silver tetrafluoroaurate (AgAuF4) (I4/mcm, #140), +1% biaxial strain in the (001) plane by GGA-PBEsol → E_strained − E_unstrained 0.204 meV/atom, average in-plane normal stress (+ tensile, − compressive) 0.543 GPa
MnS (R-3m), +0.8% biaxial strain in the (0001) plane by SevenNet-0 (machine-learned potential) → E_strained − E_unstrained 0.733 meV/atom, average in-plane normal stress (+ tensile, − compressive) 0.865 GPa
barium lead hafnium oxide (Ba2PbHf3O9) (P4/mmm, #123), -0.75% biaxial strain in the (110) plane by GGA-PBE → E_strained − E_unstrained 1.807 meV/atom, average in-plane normal stress (+ tensile, − compressive) -2.466 GPa
ordered In1.5Ga0.5O3 (R3, #146), -2.4% biaxial strain in the (0001) plane, other dimensions held by MACE-MPA-0 (machine-learned potential) → E_strained − E_unstrained 19.29 meV/atom, average in-plane normal stress (+ tensile, − compressive) -11.08 GPa
strontium titanium ruthenium oxide (Sr2TiRuO6) (P4/mmm, #123), +2.4% biaxial strain in the (100) plane by GGA-PBEsol (remark: doubtful) → E_strained − E_unstrained 13.32 meV/atom, average in-plane normal stress (+ tensile, − compressive) 7.504 GPa
Ga2SeS (P-6m2), +2% uniaxial strain along [1-100] by PET-OMAD-S+D3(BJ) (machine-learned potential) → E_strained − E_unstrained 2.460 meV/atom, stress along the uniaxial loading direction (positive for tension) 1.808 GPa
corundum-type indium(III) oxide (R-3c, #167), -1% biaxial strain in the (0001) plane by PET-OMat-S (machine-learned potential) → E_strained − E_unstrained 2.382 meV/atom, average in-plane normal stress (+ tensile, − compressive) -2.885 GPa
ordered ZrS0.5SeTe0.5, 2D sheet, +1% biaxial strain in its plane by WC → E_strained − E_unstrained 1.611 meV/atom, average in-plane stress (tensile positive) 0.733 N/m